DFT results

* Cd5S3Se2 [Immm], Cl_S (site 1 of 2), 1 out of 9: HSE06 hybrid DFT calculated widest gap in the density of states around EF 0.716 eV, calculated energy separation between the highest filled and lowest empty states 0.000 eV